Formula	Case	Functional	Remark	Shortest interfacial N–Ir bond, adsorbate N to surface Ir [Å]	N-O bond length of the adsorbed species [Å]
adsorbed NO on Ir(111) (cyclopentadienyl precoverage 1.9 nm⁻²)	A = 1.61 nm²	rev-vdW-DF2	the layer has a lower arrangement that the search missed	2.06	1.23